At the transition-state theory on rev-vdW-DF2//r2SCAN+rVV10 level, the reaction [C5H14NSi]* + RuCpEt(CO)2 → Et* + [C5H14NSi]Ru(C5H5)(CO)2* (RuCpEt(CO)2 = dicarbonyl(cyclopentadienyl)(ethyl)ruthenium) at a full inhibitor layer of (dimethylamino)trimethylsilane (bound by SiMe3(NMe2) → SiC5H14N* + ½ H2; 1.9 per nm²) on bare (0001) face of ruthenium (1.57 nm² surface unit cell, gas-phase pressure of 10 Pa) (remark: not checked against measurements; from a constrained structure, not a true saddle; with estimated vibrations) shows a decadic logarithm of the rate coefficient in s⁻¹ for reaction out of the adsorbed state at 250 °C of -20.3.
According to transition-state theory on optB88-vdW//r2SCAN+rVV10, the reaction BuNH2 → C4H10N* + H* (by N-H scission; BuNH2 = butylamine) on bare W(110) (1.13 nm² cell, gas at 10 Pa) (remark: r2SCAN+rVV10 missed its lab check on sticking probabilities; with estimated vibrations) has a decadic logarithm of the rate coefficient in s⁻¹ for reaction out of the adsorbed state at 250 °C of 4.6.
According to transition-state theory on rev-vdW-DF2//r2SCAN+rVV10, the reaction Ru(tmm)(CO)3 → Ru(tmm)(CO)2* + CO (Ru(tmm)(CO)3 = tricarbonyl(trimethylenemethane)ruthenium) at a full inhibitor layer of CF3COOH (bound by CF3COOH + NH2* → C2O2F3* + NH3; 3.4 per nm²) on amorphous Si3N4 with 4.3 NH2 and 4.3 NH per nm² (1.16 nm² cell, gas at 10 Pa) (remark: not checked against measurements; its edge-sharing tetrahedra may be unusually reactive; one patch of a glass that a learned potential made; the slab has a lower form; with estimated vibrations) has a decadic logarithm of the rate coefficient in s⁻¹ for reaction out of the adsorbed state at 250 °C of -9.4.
According to transition-state theory on rev-vdW-DF2//r2SCAN+rVV10, the reaction O-[C3H9Si]* + ZnEt2 → O-ZnEt* + [C3H9Si]Et (ZnEt2 = diethylzinc) at a full inhibitor layer of (dimethylamino)trimethylsilane (bound by SiMe3(NMe2) + H* → SiC3H9* + C2H7N; 2.8 per nm²), less one molecule per cell, on a-SiO2 slab with 4.1 surface OH per nm² (1.45 nm² surface unit cell, gas-phase pressure of 10 Pa) (remark: not checked against measurements; one patch of a glass that a learned potential made; the slab has a lower form; with estimated vibrations) has a decadic logarithm of the rate coefficient in s⁻¹ for reaction out of the adsorbed state at 250 °C of -10.1.
According to transition-state theory on HSE06-D3(BJ)//r2SCAN+rVV10, the reaction [C6H5N]H* + AlMe2(OiPr) → [C6H5N]AlMe(OiPr)* + CH4 (AlMe2(OiPr) = isopropoxodimethylaluminium) at a full inhibitor layer of aniline (bound by aniline + OH* → C6H6N* + H2O; 4.5 per nm²), less one molecule per cell, on amorphous Al2O3 with 7.2 OH per nm² (1.11 nm² cell, gas at 10 Pa) (remark: not checked against measurements; one patch of a glass that a learned potential made; the slab has a lower form; with estimated vibrations) has a decadic logarithm of the rate coefficient in s⁻¹ for reaction out of the adsorbed state at 250 °C of 3.1.
At the transition-state theory on optB88-vdW//r2SCAN+rVV10 level, the reaction Ru(PhEt)(Et-chd) → Ru(PhEt)* + Et-chd* (Ru(PhEt)(Et-chd) = (1-ethyl-1,4-cyclohexadiene)(ethylbenzene)ruthenium) at a full inhibitor layer of butanethiol (bound by BuSH → C4H9S* + ½ H2; 5.6 per nm²), less one molecule per cell, on clean TiN(100) (1.78 nm² surface unit cell, gas-phase pressure of 10 Pa) (remark: not checked against measurements; a structure isn't fully relaxed; from a constrained structure, not a true saddle; the reference layer relaxed to a lower form; with estimated vibrations) shows a decadic logarithm of the rate coefficient in s⁻¹ for reaction out of the adsorbed state at 250 °C of -31.7.
According to transition-state theory on HSE06-D3(BJ)//r2SCAN+rVV10, the reaction O-[C8H11O2Si]* + Hf(NMe2)4 → O-Hf(NMe2)3* + [C8H11O2Si]NMe2* (Hf(NMe2)4 = tetrakis(dimethylamido)hafnium) at a full inhibitor layer of trimethoxy(phenyl)silane (bound by SiPh(OMe)3 + H* → SiC8H11O2* + CH4O; 2.5 per nm²), less one molecule per cell, on a-HfO2 slab with 6.7 surface OH per nm² (1.19 nm² surface unit cell, gas-phase pressure of 10 Pa) (remark: not checked against measurements; an unconfirmed saddle; one patch of a glass that a learned potential made; the reference layer relaxed to a lower form; with estimated vibrations) has a decadic logarithm of the rate coefficient in s⁻¹ for reaction out of the adsorbed state at 250 °C of -4.6.
According to transition-state theory on optB88-vdW//r2SCAN+rVV10, the reaction HfCl4 → HfCl4* (between the inhibitors) at a full inhibitor layer of 3-hexyne (bound by hexyne → C6H9* + ½ H2; 3.3 per nm²), less one molecule per cell, on bare (110) face of molybdenum (1.54 nm² surface unit cell, gas-phase pressure of 10 Pa) (remark: not checked against measurements; from a constrained structure, not a true saddle; the top may be a constrained point on the way into the layer; with estimated vibrations) has a decadic logarithm of the rate coefficient in s⁻¹ for reaction out of the adsorbed state at 250 °C of 8.4.